{"formula": "Mn3O5", "sg": "Cmcm", "xc": "r2SCAN+U", "enthalpy of formation [eV per atom]": -1.9}